r2SCAN+rVV10 predicts that the reaction Et* → CH2=CH2* + H* (ligand's decomposition on a metal; following C2H6 → Et* + H) on uncovered Al(111) surface (A = 1.10 nm² per surface cell) has an activation barrier of 1.53 eV and a reverse barrier of 0.27 eV.

rev-vdW-DF2//r2SCAN+rVV10 predicts that the ligand transfer F* + BCl3 → Cl* + BFCl2, which hands Cl to a top Sn atom (originally bonded to 6 F; already with 1 Cl in place of as many F) on SnF4(001) (1.65 nm² cell) (remark: r2SCAN+rVV10 missed its lab check on barriers) has a barrier height measured from the adsorbed state of 0.62 eV, an E<sub>TS</sub> relative to the separated reactants of 0.41 eV and a backward barrier from the adsorbed product state of 0.25 eV.

HSE06-D3(BJ)//r2SCAN+rVV10 predicts that the etch step (*O)SiF3 + HF(g) + NH3(g) → *OH + NH3(g) + SiF4(g) (HF breaking the last Si-O back bond, with NH3 as the proton's relay; once the site has reacted with 2 HF) on a-SiO<sub>2</sub> (1.4 free OH nm⁻²) (scission of the 1.59 Å bond at the Si with starting bonds Si-F 1.56, 1.57, 1.58 Å and Si-O 1.59 Å, in-plane cell area 1.45 nm²) (remark: r2SCAN+rVV10 missed its lab check on barriers; a barrierless path may exist; a higher saddle may lie on the way; one patch of a glass that a learned potential made; one site of one small amorphous model; the saddle covers only a later part of the step; the surface is metastable, as it has a lower form) has a forward barrier from the starting geometry of the path of 0.38 eV, an E<sub>TS</sub> (relative to separated reactants) of -0.97 eV and an effective activation energy E<sub>a</sub>,eff (largest rise from any state to any subsequent state, desorption included) of 1.38 eV.

HSE06-D3(BJ)//r2SCAN+rVV10 predicts that the reaction Zn(C2H5)2(g) + H* → ZnC2H5* + C2H6(g) (exchange with a surface group; the molecule's C atom bonds to the surface group's H atom, and the rest of the molecule stays on the surface) at a surface N atom on H-covered GaN(000-1) surface (0.75 ML H coverage, 1.05 nm² surface cell) (remark: not checked against measurements) has a ΔE‡ (from the adsorbed state) of 1.17 eV, a TS energy vs. separated reactants of -0.24 eV, a backward barrier from the adsorbed products of 1.07 eV and an E<sub>a</sub>,overall incl. desorption (largest energy increase from any state to a later one) of 1.17 eV.

HSE06-D3(BJ)//r2SCAN+rVV10 predicts that the ligand transfer F* + GeCl4 → Cl* + GeFCl3, which hands Cl to a top Mg atom (originally bonded to 5 F) on (110) facet of MgF<sub>2</sub> (surface area of 1.58 nm² per cell) (remark: r2SCAN+rVV10 missed its lab check on barriers; the products lie above the transition state; the saddle covers only part of the step) has a barrier height measured from the adsorbed state of 0.53 eV and an E<sub>TS</sub> relative to the separated reactants of -0.31 eV.

r2SCAN+rVV10 predicts that the reaction N-ZrCl(NH2)2* + NH3 → N-Zr(NH2)3* + HCl (co-reactant's ligand exchange; following N-H* + ZrCl4 → N-ZrCl3* + HCl and then N-ZrCl3* + NH3 → N-ZrCl2(NH2)* + HCl and then N-ZrCl2(NH2)* + NH3 → N-ZrCl(NH2)2* + HCl; the grafted Zr is bonded to one N and three NH2 of the surface) on (0001)-oriented beta-Si<sub>3</sub>N<sub>4</sub> with surface concentrations of 6.0 NH<sub>2</sub>/nm2 and 6.0 NH/nm2 (in-plane supercell area of 1.50 nm²) (remark: this method missed its lab check on barriers) has an intrinsic activation energy (adsorbed state to transition state) of 0.76 eV, an energy of the transition state with respect to the infinitely separated reactants of 0.27 eV, a ΔE‡_rev (from an intermediate) of 0.74 eV and an overall ΔE‡ including the desorption step (greatest rise from any state to any that follows it) of 2.20 eV.

r2SCAN+rVV10 gives the ligand transfer F* + Sn(acac)2 → acac* + SnF(acac), which hands acac to a top Sn atom (originally bonded to 5 O and 1 F) on fluorinated rutile SnO2(110), with 9.3 F per nm² (1.29 nm² cell) (remark: this method missed its lab check on barriers; a higher saddle may lie on the way; a lower path may exist; a structure isn't fully relaxed; crowded by its periodic images; its electronic state is in doubt; sensitive to the slab's thickness; the saddle may be that of another motion) a barrier height measured from the adsorbed state of 3.04 eV, an E<sub>TS</sub> relative to the separated reactants of -0.75 eV and a backward barrier from the adsorbed product state of 0.64 eV.

rev-vdW-DF2//r2SCAN+rVV10 predicts that the reaction GaCH3(g) + H* → GaH(CH3)* (insertion in a surface bond) at a surface Ge atom next to Ge on H-covered Si(001)-2×1 (2.36 nm² cell) (remark: not checked against measurements) has an intrinsic activation energy (adsorbed state to transition state) of 0.61 eV, an energy of the transition state with respect to the infinitely separated reactants of 0.02 eV and a reverse barrier of 1.32 eV.

rev-vdW-DF2//r2SCAN+rVV10 predicts that the reaction SH* → S* + H* (decomposition of an adsorbed fragment; the group's H moves to a surface As atom that is three or more bonds from its site, and its S atom bonds to a surface Ga atom that is two bonds from its site) at a threefold atom at the trench's edge and the dimer atom that it bears (Ga-SH and As-H) on otherwise clean GaAs(001)-β2(2×4) (2.55 nm² cell) (remark: r2SCAN+rVV10 missed its lab check on barriers) has an activation barrier of 0.83 eV and a reverse barrier of 0.12 eV.

r2SCAN+rVV10 predicts that the etch step (*O)2(*SiCl)SiCl + Cl2(g) → (*O)2SiCl2 + *SiCl2 (Cl2 breaking the Si-Si dimer bond; O inserted in two of its back bonds) on (2×1)-reconstructed Si(100) surface with each dimer atom capped by a single Cl (simulation cell of 1.18 nm²) (remark: this method missed its lab check on barriers; a lower path may exist) has a barrier height ΔE‡ above the adsorbed pre-reaction complex of 0.75 eV, an E<sub>TS</sub> (relative to separated reactants) of 0.59 eV, a reverse barrier of 3.49 eV and an effective activation energy E<sub>a</sub>,eff (greatest rise from any state to any later state) of 0.75 eV.

r2SCAN+rVV10 predicts that the reaction O-InMe(dmp)* + H2O → O-In(OH)(dmp)* + CH4 (co-reactant's ligand exchange; following O-H* + InMe2(dmp) → O-InMe(dmp)* + CH4; the grafted In is bonded to one O and one OH of the surface; dmp = 3-dimethylaminopropyl) on hydroxylated bixbyite In2O3(111), with 3.4 bridging OH per nm² (1.78 nm² cell) (remark: this method missed its lab check on barriers; a higher saddle may lie on the way; the barrier may be largely the molecule's release from another site; the saddle covers only part of the step) has a ΔE‡ (from the adsorbed state) of 1.47 eV, a TS energy vs. separated reactants of 0.31 eV and a backward barrier from the adsorbed products of 1.32 eV.

HSE06-D3(BJ)//r2SCAN+rVV10 with a ωB97M-V cluster correction predicts that the etch step (*Ge)2(*GeF)GeF + H2O(g) + H2O(g) → (*Ge)2(*GeF)Ge(OH) + HF(g) + H2O(g) (H2O replacing F, with a second H2O as the proton's relay) on Ge(100)-(2×1), with one F on each dimer atom (1.28 nm² cell) (remark: r2SCAN+rVV10 missed its lab check on barriers) has a barrier height ΔE‡ above the adsorbed pre-reaction complex of 0.44 eV, an E<sub>TS</sub> (relative to separated reactants) of -0.92 eV, a backward barrier from the surface-bound products of 0.20 eV and an effective activation energy E<sub>a</sub>,eff (largest rise from any state to any subsequent state, desorption included) of 1.52 eV.

RPBE//r2SCAN+rVV10 predicts that the reaction O-H* + O-Zr(NMe2)3* → (O)2Zr(NMe2)2* + HNMe2 (later ligand exchange; following O-H* + Zr(NMe2)4 → O-Zr(NMe2)3* + HNMe2; the grafted Zr is bonded to two O of the surface) on monoclinic HfO<sub>2</sub>(-111) ALD starting surface with 2.3 terminal hydroxyls and 2.3 bridging hydroxyls (OH) per nm² (A = 1.31 nm² per surface cell) (remark: r2SCAN+rVV10 missed its lab check on barriers) has an activation barrier of 1.35 eV.

ωB97M-V//r2SCAN+rVV10 predicts that the reaction OH* + H* → O* + H2(g) (elimination from an adsorbed fragment; the group's H leaves with the other site's H) at two neighbouring top atoms (In-OH and In-H) on H-passivated InN(0001), except at the reaction site (0.75 ML H coverage, 1.30 nm² surface cell) (remark: not checked against measurements; the surface rearranged as it relaxed) has an activation barrier of 1.62 eV and a backward barrier from the adsorbed products of 0.45 eV.

PBE0-D3(BJ) on r2SCAN+rVV10 geometries predicts that the reaction Hf-O + NH3 → Hf-NH2 + H-O of one molecule with one Hf-O bond in vitreous HfAl<sub>2</sub>O<sub>5</sub> (reaction at one typical 2.12 Å bond, where the attacked Hf has 6 O ligands and the departing O binds 2 Al and 1 Hf at 117° and 132° to that bond) (remark: barely checked against measurements; a learned potential made the glass; other bonds change too; probably about 0.2 eV too low, to judge by coupled cluster on molecules; the search is unsure in glasses with a metal; includes the molecule's move from another atom, where it may react more easily; the attacked bond doesn't fully break) has a reaction barrier measured from the molecule's most stable state beside the bond of 2.02 eV.

r2SCAN+rVV10 gives the reaction Bi(CH3)3(g) → Bi(CH3)2* + CH3* (dissociative adsorption; Bi(CH3)2 goes to the P atom and CH3 to the Ga atom) at two bonded surface atoms (bare Ga and bare P) on bare GaP(110) (in-plane supercell area of 1.25 nm²) (remark: this method missed its lab check on barriers) an intrinsic activation energy (adsorbed state to transition state) of 1.11 eV, an energy of the transition state with respect to the infinitely separated reactants of 0.14 eV and a reverse barrier of 1.78 eV.